Calculated properties

gaseous MoF2Cl, name: chlorodifluoromolybdenum / G0W0@ωB97X-D3(BJ)//ωB97X-D3(BJ) (remark: not checked against measurements) / binding energy of occupied level 1 (counted from the highest, with levels of like energy grouped): 9.7 eV / binding energy of occupied level 2 (counted from the highest, with levels of like energy grouped): 9.8 eV / binding energy of occupied level 3 (counted from the highest, with levels of like energy grouped): 10.1 eV / binding energy of occupied level 4 (counted from the highest, with levels of like energy grouped): 12.4 eV / binding energy of occupied level 5 (counted from the highest, with levels of like energy grouped): 12.5 eV / binding energy of occupied level 6 (counted from the highest, with levels of like energy grouped): 13.1 eV
gaseous Ta(NEtMe)3, name: tris(ethylmethylamido)tantalum / G0W0@ωB97X-D3(BJ)//ωB97X-D3(BJ) (remark: not checked against measurements) / binding energy of occupied level 1 (counted from the highest, with levels of like energy grouped): 4.9 eV / binding energy of occupied level 2 (counted from the highest, with levels of like energy grouped): 8.1 eV / binding energy of occupied level 3 (counted from the highest, with levels of like energy grouped): 8.6 eV / binding energy of occupied level 4 (counted from the highest, with levels of like energy grouped): 11.2 eV / binding energy of occupied level 5 (counted from the highest, with levels of like energy grouped): 11.6 eV / binding energy of occupied level 6 (counted from the highest, with levels of like energy grouped): 12.5 eV